Calculations on cubic niobium nitride (NbN) (Fm-3m) (under uniaxial compression along [100], all other stress components relaxed) with RPBE (remark: in r2SCAN the structure is unstable, or nearly so, even before it's strained) yield a true compressive stress at 0.8% compression of 4.90 GPa, a true compressive stress at 2% compression of 12.9 GPa, a true compressive stress at 4% compression of 28.3 GPa, a true compressive stress at 6% compression of 48.4 GPa, a true compressive stress at 8% compression of 71.3 GPa and a true compressive stress at 10% compression of 100.2 GPa.

With GGA-PBEsol, we obtain for cubic ruthenium (Ru) (Fm-3m) (under uniaxial compression along [111], all other stress components relaxed) (remark: past the first instability in r2SCAN) a true compressive stress at 16% compression of 98.2 GPa.

With GGA-PBEsol, we obtain for cubic boron arsenide (BAs) (F-43m) (under uniaxial compression along [111], all other stress components relaxed) a true compressive stress at 0.8% compression of 2.70 GPa, a true compressive stress at 2% compression of 6.91 GPa, a true compressive stress at 4% compression of 14.4 GPa, a true compressive stress at 6% compression of 22.3 GPa, a true compressive stress at 8% compression of 30.5 GPa and a true compressive stress at 10% compression of 39.0 GPa.

Calculations on CdTe (F-43m) (in compression along [111], other stresses relaxed) with r²SCAN yield a true compressive stress at 0.8% compression of 0.41 GPa, a true compressive stress at 2% compression of 1.04 GPa, a true compressive stress at 4% compression of 1.99 GPa, a true compressive stress at 6% compression of 2.91 GPa, a true compressive stress at 8% compression of 3.77 GPa and a true compressive stress at 10% compression of 4.59 GPa.

Calculations on ZrN (Fm-3m) (in compression along [111], other stresses relaxed) with RPBE yield a true compressive stress at 12% compression of 38.4 GPa, a true compressive stress at 14% compression of 43.8 GPa, a true compressive stress at 16% compression of 48.5 GPa, a true compressive stress at 18% compression of 51.5 GPa, a true compressive stress at 20% compression of 52.1 GPa and a true compressive stress at 22% compression of 50.5 GPa.

Calculations on cubic rhodium metal (Rh) (Fm-3m) (under uniaxial compression along [110], all other stress components relaxed) with GGA-PBEsol yield a true compressive stress at 0.8% compression of 3.84 GPa, a true compressive stress at 2% compression of 10.2 GPa, a true compressive stress at 4% compression of 22.5 GPa, a true compressive stress at 6% compression of 37.0 GPa, a true compressive stress at 8% compression of 53.6 GPa and a true compressive stress at 10% compression of 72.2 GPa.

Calculations on hexagonal tantalum nitride (TaN) (P-6m2) (WC-type phase, compressed in the [0001] direction under uniaxial stress conditions) with RPBE (remark: past the first instability in r2SCAN) yield a true compressive stress at 20% compression of 245.7 GPa.

With RPBE, we obtain for SiC (F-43m) (in compression along [100], other stresses relaxed) a true compressive stress at 12% compression of 29.3 GPa, a true compressive stress at 14% compression of 32.6 GPa, a true compressive stress at 16% compression of 35.5 GPa, a true compressive stress at 18% compression of 38.4 GPa, a true compressive stress at 20% compression of 41.1 GPa and a true compressive stress at 22% compression of 43.6 GPa.